{"formula": "zinc-blende GaAs", "sg": "F-43m", "case": "Te on As's site next to a vacancy of Ga, charge -1, spin 1/2, about Cs symmetry, nucleus: Te with 3 Ga at 2.63 to 2.65 Å, part of the defect, 3.71 Å from the atom with the most spin", "xc": "DFT-HSE06", "remark": "sensitive to the k-mesh; rough, as it's sensitive to the k-mesh; the isotropic part lacks core polarization; in a test radical the isotropic part was over 25% off the all-electron value", "tellurium-125 principal hyperfine constant smallest in magnitude [MHz]": 6.88, "tellurium-125 hyperfine principal value, middle by magnitude [MHz]": 7.84, "tellurium-125 hyperfine principal value, largest by magnitude [MHz]": -20.3}